Calculated properties

Mg<sub>2</sub>AgAlS<sub>4</sub> (space group No. 121) was studied in r²SCAN, where its formation enthalpy equals -1.31 eV atom⁻¹.

Within v2-sregTM, the BaNiGe<sub>2</sub>(11-20) surface (space group No. 166) (8.1-Å-thick slab) is found to have an E<sub>vac</sub> − E<sub>F</sub> of 3.10 eV.